PBEsol gives B1 zinc oxide a frequency of the highest optical mode at Γ in the computed cell of 454.6 cm-1.

PET-OMAD-S+D3(BJ) (machine-learned potential) gives half-Heusler LiCdP (F-43m) a frequency of the highest optical mode at Γ in the computed cell of 345.3 cm-1.

SevenNet-0+D3(BJ) (machine-learned potential) gives Li4GeS3O (No. 36) a frequency of the highest optical mode at Γ in the computed cell of 617.9 cm-1.

PBEsol gives Al3GaAs4 (P-43m) a frequency of the highest optical mode at Γ in the computed cell of 371.6 cm-1 and a formation energy referenced to the F-43m phases of GaAs and AlAs of 3.185 meV per atom.